Simulation summary

Crystal  Symmetry  Case  Theory  Remark  Result  measured
ScRhCuSi₂  I4̄m2  neutral antisite silicon on the rhodium sublattice (SiRh), supercell size: 25 atoms, reference: pure elements  SevenNet-0 (machine-learned potential)  -  ΔEf 1.97 eV  -
lithium fluorosulfate  C2/m  two-dimensional (2D) nanosheet, 1L  r2SCAN+rVV10  -  ΔHf -1.94 eV atom⁻¹  -
La₂HfRh₄Ge₃  P4̄m2  -  r2SCAN+SOC  -  density of states within about 0.4 eV of the Fermi energy 0.547 states/eV per atom  -
FePd₆Cu₂  Fmmm  -  PBEsol  -  net spin moment 0.51 μB per atom  -
La₂Cr₂C₃  C2/m  substitutional molybdenum impurity at the chromium site (MoCr), substitution level 1/8  HSE06  doubtful: it includes the strain energy of another functional's geometry  energy of substitution -0.88 eV  -
Ag₇In₃  P1̄  neutral vacancy on the silver sublattice (VAg) (site 4 of 4), 30-atom supercell, In-rich conditions  r2SCAN+D3(BJ)  -  ΔEf 0.57 eV  -
perovskite-type TbRh₃B  -  neutral vacancy on the rhodium sublattice (VRh), 35 atoms per supercell  PBEsol  -  density of states within about 0.4 eV of the Fermi energy 1.776 states/eV per atom; spin polarization P close to the Fermi level -77.31 %; total spin moment per cell 45.08 μB; highest spin magnetic moment among all atomic sites 6.042 μB  -
TaW₂MoS₈  Cm  substitutional selenium impurity at the sulfur site (SeS) (site 1 of 8), substitution level 1/32  MACE-MPA-0 (machine-learned potential)  doubtful: it includes the strain energy of another functional's geometry  energy of substitution 0.36 eV  -
Mg2SiO4  Fddd  (010) surface, 7.0 Å film  HSE06  -  computed band gap 5.05 eV  bulk Mg2SiO4 (forsterite, Pnma): band gap 8.7 eV (300 K, normal-incidence specular reflectance)
(110)-oriented Mo₂RuCu surface  P4mm  9.0 Å thick film  HISS  doubtful: it includes the strain energy of another functional's geometry  surface energy per unit area 2.30 J m-2  -
Ti₂CSi MAX phase  -  substitutional tin impurity at the silicon site (SnSi), substitution level 1/8  r2SCAN+rVV10  -  density of states within about 0.4 eV of the Fermi energy 0.367 states/eV per atom  -
ilmenite-type SnTiO3  R-3  sheet, 2 layers  LDA  -  computed Eg^dir 1.647 eV  -
(100)-oriented magnesium dicarbide surface  P4₂/mnm  3.9 Å thick film  HSE06  -  computed band gap 4.65 eV  -
Sn5HgSe6  C2/m  -  r²SCAN  -  density of states within about 0.4 eV of the Fermi energy 0.237 states/eV per atom  -
TaFeTe₂  P3m1  -  PBEsol+SOC  -  net spin moment 0.19 μB per atom  -
Cd2OS  I-42d  -  r²SCAN  -  computed band gap 0.64 eV  -
CdZnTe2  Pmc21  (110) surface, 7.7 Å film  HSE06  -  surface energy per unit area 0.21 J m-2  -
B20 NiSi  P213  -  r²SCAN  -  ΔHf -0.37 eV atom⁻¹  NiSi (Pnma): formation enthalpy -83.9 kJ/mol, or -0.435 eV/atom (298 K)
silver aluminum disulfide  P3m1  substitutional tellurium impurity at the sulfur site (TeS) (4-fold site), Te doping level: 2.78%  HSE06  -  a-axis lattice constant 3.536 Å; cell length c 6.880 Å; average distance from the dopant site to its 4 nearest neighbors 2.616 Å; volumetric strain based on volume per atom 1.301 %  -
(001)-oriented Pd₂Ge₃ surface  Pnma  6.3 Å thick film  r²SCAN  -  mean nearest-neighbour distance 2.477 Å; vertical distance between the film's topmost and bottommost nuclei 5.702 Å; shortest interatomic distance 2.459 Å  -
full-Heusler Co₂MnGa  -  substitutional nickel impurity at the cobalt site (NiCo), substitution level 1/16  LDA  doubtful: it includes the strain energy of another functional's geometry  energy of substitution 0.00 eV  -
SnSi5C4Ge2  Pm  neutral Si vacancy (site 2 of 5), 24-atom cell  r²SCAN  doubtful  density of states within about 0.4 eV of the Fermi energy 0.123 states/eV per atom  -
La2OSe2  Cmc21  -  PBEsol  -  volume per atom 24.3 A^3/atom  -
PtPdZn₄  -  thin (100)-oriented layer, roughly 8 angstroms thick, using the ordered phase's crystallographic axes, outermost zinc atoms replaced by cadmium  r²SCAN  -  density of states within about 0.2 eV of the Fermi energy 0.332 states/eV per atom  -